First-principles data

Q: What does r²SCAN+rVV10 give for the (101) surface of Nd2Te3 (Pnma) (Te-terminated, with Te and NdTe beneath, from the bulk band edges) (remark: 4f levels left out)?
A: The CBM depth below vacuum is 5.18 eV.

Task: estimate the r2SCAN meta-GGA result for the (100) surface of Ni3GeS4 (C2) (S-terminated, with S and 2 Ni beneath, from the bulk band edges).
Answer: CBM depth below vacuum 5.46 eV